First-principles data

* fluorine substituting for oxygen in amorphous InGaZnO$_{4}$ with a low density of 5.53 g/cm³, O site, original bond lengths 1.96 Å (Zn), 2.05 Å (In), 2.07 Å (In): HSE06 (relaxed in HSE06) (remark: a learned potential made the glass; not checked against measurements; one site in one model; the ion has left its site, so it's more like an interstitial near a neutral vacancy) trap depth E$_{c}$ − E$_{t}$ (+1/-1) -0.12 eV